Calculated properties

chalcopyrite AgGaS2 (space group I-42d), (110) surface, 6.0 Å film by PET-OMAD-S+D3(BJ) (machine-learned potential) => surface energy per unit area 0.70 J/m^2
SiGe (space group No. 8) by GGA-PBEsol => a 13.03 Å, unit-cell parameter b 3.933 Å, unit-cell parameter c 11.11 Å
α-magnesium chloride, 2D sheet, 1 layer by r2SCAN+D3(BJ) => mean nearest-neighbor separation 2.494 Å, vertical distance between the top and bottom atoms 2.744 Å, a 3.607 Å
Mo2WSe3Te3, 2D sheet by GGA-PBE (remark: doubtful) => E_vac − E_VBM 5.38 eV
SnSb2Te4 (space group No. 166), 2D sheet, 2 layers by DFT-LDA => CBM depth below vacuum 4.58 eV
HfGeSi2O8 (space group Pmmm) by MACE-MPA-0 (machine-learned potential) => polycrystalline shear modulus in the Voigt-Reuss-Hill approximation 137.6 GPa, VRH-averaged elastic modulus E 344.2 GPa, highest zone-center phonon frequency of the computed cell 914.5 cm-1, Poisson's ratio ν_H in the Hill approximation 0.251, v_L (polycrystal) 8.139 km s⁻¹, polycrystalline transverse sound velocity 4.695 km s⁻¹
pyrite-type copper disulfide by r2SCAN+D4 => DOS near E_F (about ±0.4 eV) 0.498 states/eV per atom
KYS2(11-20) surface (space group No. 166), 6.1 Å film by HSE06@PBE => calculated minimum direct energy gap 3.047 eV